bare InP(110), surface In atom (bonded to 3 P, and to O of the adsorbate; 0.5 Å below the adsorbate-free surface's top heavy atom) beside intact adsorbed iPrOH, coverage 0.68 per nm² / PBEsol ΔSCF on r2SCAN+rVV10 geometries (remark: its lab check passed, but had no case like this; its calibration, in a metal, may not carry over) / In 3d5/2 binding energy (referenced to the vacuum level of the adsorbate-free surface, calibrated to one measured line) 449.23 eV